Ta₂WTiC₄ (space group No. 65) | r2SCAN | unit-cell edge length a: 6.235 Å | length of lattice vector b: 8.799 Å | unit cell dimension c: 3.114 Å